DFT results

Crystal  Symmetry  Method  Remark  Result
Cd<sub>3</sub>ZnSe<sub>4</sub>  R3m  HSEsol  -  lowest q = 0 optical phonon frequency ν<sub>opt</sub> (minus sign if imaginary) 30.09 1/cm
WRuCoPt  Pmmm  r2SCAN+rVV10  doubtful: it includes the strain energy of another functional's geometry  ΔH<sub>f</sub> -0.08 eV/atom